| Formula | Space group | System | Theory | Result |
|---|---|---|---|---|
| Cu4RbCsO3 | C2/m | NM calculation | r2SCAN+rVV10 | formation enthalpy -0.86 eV/atom |
| ZnKP | P213 | - | DFT (r2SCAN) | crystallographic density Dx 3.14 g/cm³; E_hull (compound itself excluded from the hull) 106 meV/atom; atomisation energy per atom 2.39 eV/atom |
| Heusler MnNi2Ge | Fm-3m | - | DFT (r2SCAN) | crystallographic density Dx 8.48 g/cm³; E_hull (compound itself excluded from the hull) 18 meV/atom; atomisation energy per atom 4.39 eV/atom; electronic density of states at the Fermi level N(EF) 0.52 per eV per atom |
| NiPdO4 | P2/c | - | hybrid DFT (HSE06) | calculated direct gap Eg^dir 2.50 eV |